Simulation summary

Compound & Symmetry & System & Method & Remark & Result & experimental value \\
\hline
PdNb$_2$Se$_6$ & - & two-dimensional structure, on the lattice of PdNb2S6 & r2SCAN & - & density of states within about 0.2 eV of the Fermi level 0.193 states/eV per atom & - \\
orthorhombic Ni$_3$Fe & Pmmn & - & WC & - & density of states within about 0.2 eV of the Fermi level 0.887 states/eV per atom; spin polarisation near the Fermi level -62.99 %; largest spin moment on one atom 2.871 μB & Ni3Fe (Pm-3m): ordered moment = 3 μB (for Fe, ordered alloy, approximate value, neutron scattering) \\
hcp rhenium & - & - & SCAN & - & density of states within about 0.2 eV of the Fermi level 0.794 states/eV per atom; mean Fermi velocity 5.714 10⁵ m/s & - \\
monoclinic PtPd$_4$CoSi$_3$ & Pm & - & WC & - & density of states within about 0.2 eV of the Fermi level 0.454 states/eV per atom; spin polarisation near the Fermi level -38.64 %; largest spin moment on one atom 0.844 μB & - \\
trigonal Ge$_3$C & P3m1 & +2.4% biaxial strain in the (10-10) plane, other dimensions held & GFN1-xTB (tight binding) & - & density of states within about 0.2 eV of the Fermi level 0.094 states/eV per atom; energy relative to the unstrained cell 14.22 meV/atom; mean in-plane stress, positive in tension 4.746 GPa & - \\
TiSeTe & - & sheet & PBEsol+SOC & - & density of states within about 0.2 eV of the Fermi level 0.446 states/eV per atom & - \\
blue gold (AuIn$_2$) & - & - & rSCAN & - & density of states within about 0.2 eV of the Fermi level 0.327 states/eV per atom; mean Fermi velocity 12.09 10⁵ m/s & - \\
rhombohedral ScVAs$_2$ & R-3m & +1.6% biaxial strain in the (0001) plane & r2SCAN & - & density of states within about 0.2 eV of the Fermi level 0.782 states/eV per atom; mean Fermi velocity 2.261 10⁵ m/s; spin polarisation near the Fermi level 85.09 %; largest spin moment on one atom 1.989 μB & - \\
cubic K$_2$PbCuCl$_6$ & Fm-3m & on the lattice of K2PbCuBr6 & PBEsol & doubtful & density of states within about 0.2 eV of the Fermi level 0.299 states/eV per atom & - \\
tetragonal SrPd$_2$AsSb & I4mm & - & LDA & - & density of states within about 0.2 eV of the Fermi level 0.398 states/eV per atom & - \\
ZrMoN2 & R-3m & - & PBE+rVV10L & - & density of states within about 0.2 eV of the Fermi level 0.540 states/eV per atom; mean Fermi velocity 4.800 10⁵ m/s & - \\
LuScAuGa & F-43m & - & PBEsol & - & density of states within about 0.2 eV of the Fermi level 0.671 states/eV per atom; mean Fermi velocity 3.816 10⁵ m/s & - \\
Ti2AlN & P63/mmc & -1% biaxial strain in the (0001) plane & PBEsol & - & density of states within about 0.2 eV of the Fermi level 0.453 states/eV per atom; energy relative to the unstrained cell 2.949 meV/atom; mean in-plane stress, positive in tension -3.619 GPa & - \\
rhombohedral V$_2$WNb$_2$C$_5$ & R-3m & +2% biaxial strain in the (0001) plane & PBEsol & - & density of states within about 0.2 eV of the Fermi level 0.517 states/eV per atom; energy relative to the unstrained cell 13.36 meV/atom; mean in-plane stress, positive in tension 10.75 GPa & - \\
NbAl3 & I4/mmm & - & PBEsol & - & density of states within about 0.2 eV of the Fermi level 0.351 states/eV per atom & - \\
orthorhombic Co$_3$Cu$_3$Sn$_2$ & Pmm2 & +2.4% uniaxial strain along [100] & PBEsol & - & density of states within about 0.2 eV of the Fermi level 0.977 states/eV per atom; spin polarisation near the Fermi level -48.84 %; largest spin moment on one atom 1.057 μB; energy relative to the unstrained cell 4.214 meV/atom; uniaxial stress, positive in tension 4.142 GPa & - \\